Computed values

1. DyPt4In4 (space group No. 194): DFT (r2SCAN) mass per unit volume 12.88 g cm⁻³, energy above the convex hull of competing phases -5 meV per atom, density of states at the Fermi level 0.36 per eV per atom